DFT results

At the PBE level, Al3As4Ga2P (#119) shows a directionally averaged hole effective mass (harmonic mean) of 0.207 m0.